First-principles data

crystal  symmetry  system  theory  remark  result
MgYCu<sub>2</sub>  Fm-3m  (1 1 0) slab, t<sub>film</sub> = 7.0 Å  MGGAC  doubtful  density of states within about 0.2 eV of the Fermi level 0.576 states/eV per atom
Pd<sub>6</sub>NiIn<sub>5</sub>  Immm  (0 0 1) slab, t<sub>film</sub> = 19.4 Å  r2SCAN+rVV10  -  density of states within about 0.2 eV of the Fermi level 0.452 states/eV per atom
Zr<sub>4</sub>Ta<sub>2</sub>C<sub>5</sub>  C2/m  (0 1 0) slab, t<sub>film</sub> = 9.7 Å  r2SCAN+D3(BJ)-ATM  -  density of states within about 0.2 eV of the Fermi level 0.569 states/eV per atom
BaIrIn<sub>2</sub>  Cmcm  (0 0 1) slab, t<sub>film</sub> = 8.1 Å  WC  -  density of states within about 0.2 eV of the Fermi level 0.676 states/eV per atom
ZrTiN  C2/m  -  PBEsol  -  density of states within about 0.2 eV of the Fermi level 0.759 states/eV per atom
PdAuIn<sub>2</sub>  -  (110) film, ~12 Å thick, outermost In replaced by Cu  PBEsol  doubtful  density of states within about 0.2 eV of the Fermi level 0.343 states/eV per atom
ZrVGe  I4/mmm  (001) surface, 7.2 Å film  LDA  -  density of states within about 0.2 eV of the Fermi level 0.863 states/eV per atom
Co<sub>2</sub>Pt  I4/mmm  (1 1 0) slab, t<sub>film</sub> = 3.7 Å  HISS  -  density of states within about 0.2 eV of the Fermi level 0.277 states/eV per atom; spin polarisation near the Fermi level -23.67 %; largest spin moment on one atom 2.316 μB
IrCo<sub>2</sub>Pt  P4/nmm  (1 0 0) slab, t<sub>film</sub> = 3.7 Å  HSE06  -  density of states within about 0.2 eV of the Fermi level 0.322 states/eV per atom; spin polarisation near the Fermi level -5.04 %
SrInN  P4/nmm  -  r2SCAN+D3(BJ)-ATM  -  density of states within about 0.2 eV of the Fermi level 0.163 states/eV per atom
MgSc<sub>2</sub>Fe  P4/mmm  (1 1 0) slab, t<sub>film</sub> = 4.4 Å  HSEsol  -  density of states within about 0.2 eV of the Fermi level 0.661 states/eV per atom; spin polarisation near the Fermi level -17.06 %; largest spin moment on one atom 2.812 μB
Y<sub>4</sub>Zn<sub>3</sub>Sn  R-3m  (10-10) slab, t<sub>film</sub> = 4.4 Å  HSE06  -  density of states within about 0.2 eV of the Fermi level 0.668 states/eV per atom
ZrTiSb<sub>2</sub>  P2<sub>1</sub>  (1 0 0) slab, t<sub>film</sub> = 11.0 Å  HSE06  -  density of states within about 0.2 eV of the Fermi level 0.403 states/eV per atom
Sc<sub>2</sub>ZrAl<sub>6</sub>  P6/mmm  (10-10) slab, t<sub>film</sub> = 19.9 Å  PBEsol  -  density of states within about 0.2 eV of the Fermi level 0.441 states/eV per atom
LaYBi  P4/nmm  (1 0 0) slab, t<sub>film</sub> = 6.9 Å  r2SCAN  -  density of states within about 0.2 eV of the Fermi level 1.486 states/eV per atom
tin telluride  P6<sub>3</sub>/mmc  -  r2SCAN  -  density of states within about 0.2 eV of the Fermi level 0.148 states/eV per atom
Ti<sub>3</sub>Nb<sub>2</sub>C<sub>2</sub>N<sub>3</sub>  I4/mmm  (1 1 0) slab, t<sub>film</sub> = 8.6 Å  r2SCAN  -  density of states within about 0.2 eV of the Fermi level 0.402 states/eV per atom
ZrCuAl  P-62m  (10-10) slab, t<sub>film</sub> = 22.7 Å  PBEsol  -  density of states within about 0.2 eV of the Fermi level 0.642 states/eV per atom
Rh2In2Sn  -  (10-10) film, about 8 Å thick (on the ordered crystal's own axes), with Al for the outermost In  SOGGA  doubtful  density of states within about 0.2 eV of the Fermi level 0.504 states/eV per atom
Sc<sub>3</sub>Mn<sub>2</sub>PdGe<sub>3</sub>  Amm2  (0 1 0) slab, t<sub>film</sub> = 11.3 Å  HSE06  not the ground state  density of states within about 0.2 eV of the Fermi level 0.370 states/eV per atom; spin polarisation near the Fermi level 20.92 %; largest spin moment on one atom 4.142 μB
CaSn<sub>4</sub>Se<sub>6</sub>  Cmm2  (1 0 0) slab, t<sub>film</sub> = 8.7 Å  r2SCAN  -  density of states within about 0.2 eV of the Fermi level 0.362 states/eV per atom
Ta<sub>3</sub>WC<sub>3</sub>  R3m  (11-20) slab, t<sub>film</sub> = 6.1 Å  r2SCAN+SOC  -  density of states within about 0.2 eV of the Fermi level 0.590 states/eV per atom
Rh<sub>2</sub>Pt  I4/mmm  (1 0 1) slab, t<sub>film</sub> = 10.5 Å  v2-sregTM  -  density of states within about 0.2 eV of the Fermi level 1.587 states/eV per atom
Ni<sub>3</sub>Au<sub>2</sub>In<sub>2</sub>  R-3m  -  WC  -  density of states within about 0.2 eV of the Fermi level 0.582 states/eV per atom